Computed values

crystal & case & method & remark & result \\
\hline
an O vacancy with added H near the interface of amorphous Al2O3 on amorphous SiO2 & 1.2 Å into the amorphous Al2O3 from interface 2 & r2SCAN & one site in one model; a metastable level in HSE06; the passivant doesn't stay bonded at the defect; includes a wider rearrangement of the stack; an unsure charge correction; the same calculation in HSE06 missed its lab check & (+3/+2) charge transition level above the VBM of amorphous Al2O3 2.20 eV \\
gallium on the arsenic site near the Al2O3/In0.5Ga0.5As(110) interface & In0.5Ga0.5As side of interface 2 (lower (110) face, against Al2O3), 9.1 Å deep, coordinated by 2 Ga + 2 In & HSE06 & one site in one model; this method missed its lab check & (-1/-2) charge transition level above the VBM of amorphous Al2O3 3.89 eV; energy from the -1/-2 transition level up to the amorphous Al2O3 CBM 1.54 eV \\